Calculated properties

Compound & Symmetry & Case & Functional & Remark & Result \\
\hline
Mg4Hg2Te3S3 & P1 & - & r²SCAN & - & hole mass (harmonic mean over directions) 0.462 m_e; highest zone-centre vibration of the computed cell 354.3 cm⁻¹; energy of mixing from Mg2HgTe3 and Mg2HgS3 in the Cc structure 47.88 meV/atom \\
LaAgMo2O8 & I-4 & - & r2SCAN+rVV10 & - & hole mass (harmonic mean over directions) 5.223 m_e \\
KAlS2 & C2 & - & WC & doubtful & hole mass (harmonic mean over directions) 2.268 m_e \\
BePbS2 & Pmc2_1 & - & r²SCAN & doubtful & hole mass (harmonic mean over directions) 0.922 m_e \\
SrCaSF2 & I4mm & (1+1) SL & PBEsol & doubtful & hole mass (harmonic mean over directions) 0.975 m_e \\
MgCd2S2Te & P3m1 & - & PBEsol & doubtful: the gap is so narrow that the bands may be inverted & hole mass (harmonic mean over directions) 0.202 m_e \\
Cu4Zr2Se3S3 & Cm & - & HISS & - & hole mass (harmonic mean over directions) 0.803 m_e; highest zone-centre vibration of the computed cell 384.7 cm⁻¹ \\
CoP2O6 & P-31m & - & EV93 & not the ground state; doubtful & hole mass (harmonic mean over directions) 7.234 m_e \\